{"compound": "AcAlO₃", "space_group": "#221", "method": "a calculation of effective masses (r2SCAN on HSE06's structure, without spin-orbit coupling)", "abs(E_v↑ − E_v↓) [eV]": 0.00}